First-principles data

Formula, Space group, Case, Method, "Mean fractional linewidth ⟨Γ/ω⟩ at T = 300 K from the phonon BTE (r2SCAN+U, one element assigned a different mass) [%]", "κC/(κP + κC) at T = 300 K (phonon BTE, r2SCAN+U, mass substitution on one element) [%]", "4ph share of the total scattering rate of heat-carrying phonons at 300 K (r2SCAN+U phonon BTE, mass substitution on one element) [%]", Phonon MFP at 50% κL accumulation at 300 K from the r2SCAN+U BTE with the atomic mass of one element modified [nm]
cubic Mg₃VO₄, Pm3̄m, "temperature: 300, mass of: V, mass: 24.3", "Boltzmann equation in r²SCAN+U, with V's mass set to 24.3", 0.60, 1.23, 9.7, 76.1
cubic BeCoCr₄O₈, F4̄3m, "temperature: 300, mass of: Be, mass: 24.3", "Boltzmann equation in r²SCAN+U, with Be's mass set to 24.3", 1.00, 2.00, 4.0, 66.2
orthorhombic Fe₂Ga₂As₂O₉, Pbam, "temperature: 300, mass of: Ga, mass: 27.0", "Boltzmann equation in r²SCAN+U, with Ga's mass set to 27", 1.80, 8.00, 9.0, 50.7
Mg3MnO4, R-3m, "temperature: 300, mass of: Mn, mass: 24.3", "Boltzmann equation in r²SCAN+U, with Mn's mass set to 24.3", 0.98, 2.81, 11.1, 24.6
inverse spinel NiAl₂O₄, Imma, "temperature: 300, mass of: Al, mass: 69.7", "Boltzmann equation in r²SCAN+U, with Al's mass set to 69.7", 0.90, 1.00, 2.0, 174.3
trigonal Mn₂HfO₆, P3̄1m, "temperature: 300, mass of: Hf, mass: 91.2", "Boltzmann equation in r²SCAN+U, with Hf's mass set to 91.2", 0.80, 1.00, 3.0, 72.6
rhombohedral FeAl₃O₆, R3, "temperature: 300, grain: 20, mass of: Fe, mass: 27.0", "Boltzmann equation in r²SCAN+U, with Fe's mass set to 27", 0.93, 2.30, 3.1, 49.7